Calculated properties

PET-OMAD-S (machine-learned potential) gives Pd4Ag5 (I4/mmm, tetragonal) an atomic volume of 15.6 Å3/atom.
DFT-r2SCAN predicts that Mg3Sc4Ru (P4/mmm, tetragonal) has an electronic density of states near the Fermi level (within about 0.4 eV) of 0.731 states/eV per atom.
PET-OMat-S (machine-learned potential) gives BeAg2SnSe4 (I-4, tetragonal) a lowest zone-center optical phonon frequency (negative if imaginary) of 31.02 1/cm.
BEEF-vdW gives ordered In4GeSb2Se0.5S0.5 (Amm2, orthorhombic) a computed band-gap energy of 0.00 eV.
DFT-r2SCAN predicts that a neutral La vacancy (V(La)) in BaLaNO (Pmc21, orthorhombic) (32-atom cell) has a computed largest energy gap near the Fermi level of 0.905 eV and a computed energy of the lowest unoccupied state relative to the highest occupied state of 0.000 eV.
DFT-r2SCAN gives a Hg dopant on a Zn site (Hg(Zn)) (next to 2 Ge and 1 Zn) in La2Zn3Ge (Pmm2, orthorhombic) (1 in 12) an a-axis lattice constant of 4.227 Å, a lattice constant b of 4.370 Å, a lattice parameter c of 7.719 Å, an average distance from the dopant site to its 3 nearest neighbors of 2.688 Å and a volumetric strain based on volume per atom of 1.358 %.
HISS gives In7P6As (P1, triclinic) a computed largest energy gap near the Fermi level of 1.660 eV and a computed energy of the lowest unoccupied state relative to the highest occupied state of 1.660 eV.
DFT-PBEsol gives Ba2SiO2S2 (P21/m) a lowest zone-center optical phonon frequency (negative if imaginary) of 53.08 1/cm.
r²SCAN+D3(BJ)-ATM predicts that a two-dimensional crystal of MgV2O2F8 has an ionization potential (IP) of 10.24 eV.
DFT-r2SCAN predicts that ordered NaAl0.25Ga0.75PH (Cm, monoclinic) has an avg. NN distance (Al) of 1.661 Å and an avg. NN distance (Ga) of 1.638 Å.
HSE12s predicts that a neutral Sc interstitial in ScPt2Sn (P63/mmc) (32-atom cell) has an electronic density of states near the Fermi level (within about 0.4 eV) of 0.238 states/eV per atom.
DFT-PBEsol predicts that the (100) surface of AuAg5Zn6 (C2/m) (13.5 Å film) (remark: doubtful: the k-mesh, or the interpolation on it, may be too coarse) has a workfunction of 4.78 eV.
r²SCAN+SOC gives an Al dopant on a Sn site (Al(Sn)) in Sr3In2Sn2 (Immm, orthorhombic) (1 in 10) an electronic density of states near the Fermi level (within about 0.4 eV) of 0.319 states/eV per atom.
PET-OMat-S (machine-learned potential) predicts that La12AsPS10 (C2/m, monoclinic) has a formation enthalpy of -2.08 eV per atom.
rVV10 gives a neutral Sn-on-Hf antisite (Sn(Hf)) (site 1 of 4) in Hf4SnSe9Te (Cm, monoclinic) (30-atom cell, from the pure elements) an energy of formation of 3.16 eV.
PET-OMat-S (machine-learned potential) predicts that the Ti3Ru3Ni2Al2 (010) surface (Amm2, orthorhombic) (8.3 Å film) has a surface energy per unit area of 2.05 J m⁻².